With PBEsol, we obtain for YInAl2O6 (P-3m1) a mean electron effective mass of 0.40 electron masses.

Calculations on ordered SnGe₀.₅Si₁.₅N₄ (Pm, #6) (under biaxial strain of -3% in the (001) plane, other dimensions fixed) with PBEsol yield a mean electron effective mass of 0.36 electron masses.

With PBEsol, we obtain for ordered K₀.₅Na₀.₅HO (Pm, #6) a mean electron effective mass of 0.48 electron masses.

Calculations on InGa₂N₃ (P3m1, #156) (+2.4% [11̄00] uniaxial strain) with PBE yield a mean electron effective mass of 0.08 electron masses.

Calculations on ordered RbBr₀.₇₅Cl₀.₂₅ (Pm3̄m, #221) with MS2 yield a mean electron effective mass of 0.42 electron masses.

With LDA, we obtain for ordered Sn₀.₅Si₀.₅O₂ (P2₁/c, #14) (+1% [100] uniaxial strain) a mean electron effective mass of 0.30 electron masses.

With r²SCAN, we obtain for Hf2SnSiO8 (I-4m2) a mean electron effective mass of 0.57 electron masses.

With PBE, we obtain for Ge₆SSe₂Te₃ (C2/m, #12) (remark: doubtful: the gap is so narrow that the bands may be inverted) a mean electron effective mass of 0.11 electron masses.

With PBE, we obtain for Pb₂TiSnO₆ (P4/mmm, #123) (remark: doubtful) a mean electron effective mass of 0.73 electron masses.

With LDA, we obtain for BiCuSeO (P4/nmm, #129) (remark: doubtful: the gap is so narrow that the bands may be inverted) a mean electron effective mass of 0.14 electron masses.

With LDA, we obtain for ordered MoSe₁.₂₅S₀.₇₅ (Cm, #8) (+0.5% [010] uniaxial strain) (remark: doubtful) a mean electron effective mass of 0.66 electron masses.

With PBEsol, we obtain for Ba2YInSe5 (Cmc21) a mean electron effective mass of 0.20 electron masses.

With optB88-vdW, we obtain for alpha-aluminium oxide (R3̄c, #167) (under biaxial strain of -3.6% in the (0001) plane, other dimensions fixed) a mean electron effective mass of 0.41 electron masses.

Calculations on YGaN₂ (P4̄m2, #115) with LDA yield a mean electron effective mass of 0.22 electron masses.

Calculations on a sheet of SnHfS₄ (using the SnPtS₄ cell parameters) with optB88-vdW (remark: doubtful: the gap is so narrow that the bands may be inverted) yield a mean electron effective mass of 0.30 electron masses.

With r²SCAN, we obtain for GaAlP2 (P3m1) (+0.5% uniaxial strain along [0001]) a mean electron effective mass of 0.29 electron masses.